{"formula": "monoclinic ordered MoS1.5Se0.5", "sg": "Cm", "case": "2D form, number of layers: 1", "xc": "r2SCAN+rVV10", "remark": "doubtful", "IP [eV]": 6.16}
{"formula": "trigonal CdSeTe2Zn2", "sg": "P3m1", "case": "(11-20) face, t_film = 6.4 Å", "xc": "DFT (PBEsol)", "IP [eV]": 5.41}